{"formula": "near-interface O vacancy with H incorporated in an amorphous Al2O3/bixbyite In2O3(001) stack", "case": "7.3 Å into the bixbyite In2O3 from interface 1", "xc": "hybrid DFT (HSE06)", "remark": "one site in one model; the passivant doesn't stay bonded at the defect; its depth differs with its charge; this method missed its lab check", "+3/+1 transition level above the VBM of bixbyite In2O3 [eV]": 2.41}